{"compound": "CdZrN2", "space_group": "P3m1", "method": "DFT (r2SCAN)", "bulk elastic modulus [GPa]": 174}
{"compound": "cubic GdIn3", "space_group": "#221", "method": "DFT (r2SCAN)", "bulk elastic modulus [GPa]": 59}
{"compound": "inverse perovskite Sc3InN", "method": "DFT (r2SCAN)", "bulk elastic modulus [GPa]": 113}
{"compound": "monoclinic SrV3O8", "space_group": "#12", "method": "r2SCAN+U", "bulk elastic modulus [GPa]": 60}